| compound | symmetry | case | experiment | method | remark | result |
|---|---|---|---|---|---|---|
| rhombohedral Bi | R-3m | (01-15) surface | Bi (phase not stated): mean surface energy 0.501 J/m² (509 to 518 K) | r2SCAN+rVV10 | - | γ_surf 0.44 J m⁻² |
| NaBiNiTeO6 | R3 | - | - | DFT-HSE06 | - | enthalpy of formation -1.26 eV per atom |
| AgAlO2 | Pna21 | - | - | DFT-r2SCAN | - | calculated density 5.45 g/cm3; decomposition energy ΔEd (compound minus competing phases) 83 meV atom⁻¹; atomisation energy per atom 5.13 eV per atom |
| cadmium orthovanadate | P4_332, no. 212 | - | - | r2SCAN+U | - | K0 99 GPa |
| Ni5Ir2Zn | P4/mmm, no. 123 | (100) face | - | DFT-r2SCAN | - | γ_surf 2.21 J m⁻² |
| ZnZr2N2Se2 | R3m | - | - | DFT-r2SCAN | - | cell volume per atom 17.3 Å³/atom |
| Ba2Al9 | Cmcm, no. 63 | - | - | DFT-r2SCAN | - | calculated density 3.40 g/cm3; decomposition energy ΔEd (compound minus competing phases) 26 meV atom⁻¹; atomisation energy per atom 3.54 eV per atom; DOS at the Fermi level 0.30 per eV per atom |
| Sc18Hf4Zn41 | P1, no. 1 | neutral Hf-site vacancy, under hafnium-rich conditions | - | DFT-r2SCAN | - | defect formation enthalpy ΔHf 0.40 eV |
| InGaTe2 | Pnma, no. 62 | - | - | DFT-HSE06 | - | calculated bandgap 1.11 eV |
| Mg7Hg6ReTe14 | R3, no. 146 | - | - | r2SCAN+rVV10 | - | magnetic moment 0.00 μ_B/atom |
| CuCd2GaTe4 | I-42m, no. 121 | - | - | DFT-HSE06 | - | calculated bandgap 1.33 eV |
| BaBON | R-3c, no. 167 | (01-12) face | - | DFT-r2SCAN | about 1.4 eV more on a face of like energy; the crystal distorts in a learned potential | CBM depth below vacuum (semi-local functional) -0.56 eV; ionisation energy I at the semilocal level 2.62 eV |